First-principles data

Hf$_3$TaN (Pm$\bar{3}$m) / r2SCAN / ρ$_{calc}$ 13.86 g/cm3 / decomposition energy (negative if stable) 82 meV/atom / cohesive energy 7.13 eV atom⁻¹ / N(E$_F$) 0.50 per eV per atom
Cr$_3$GaN (P$\bar{4}$m2), wavelength: 633, thickness: 10 / r2SCAN / lowest plasma energy ħω_p over all polarisations 1.57 eV / ratio of the two largest principal plasma energies (smaller/larger) 1 / R(633 nm) 46 % / −ε$_1$/ε$_2$ at 633 nm 0.00 / L* 73 / CIELAB red–green component 3
Ga$_4$As$_3$N (P$\bar{4}$3m) / r2SCAN / net magnetization 0.00 Bohr magnetons per atom
P2Cl4 (P-1) / rev-vdW-DF2 / ρ$_{calc}$ 2.07 g/cm3 / decomposition energy (negative if stable) 40 meV/atom
KBC2NH9 (P21/c) / HSE06+D3 / heat of formation -0.29 eV atom⁻¹
Sb$_2$OSe$_2$ (C2/m) / r2SCAN+rVV10 / ρ$_{calc}$ 5.77 g/cm3 / decomposition energy (negative if stable) 6 meV/atom / cohesive energy 3.42 eV atom⁻¹
Y$_4$Cd$_3$In (01$\bar{1}$2) (R$\bar{3}$m) / r2SCAN / surface formation energy 1.16 J/m^2
(SOF$_3$)(AsF$_6$) (Pnma) / diffusion Monte Carlo on cohesion (with LDA's fixed nodes) / cohesive energy E$_{coh}$ from diffusion quantum Monte Carlo 3.36 eV atom⁻¹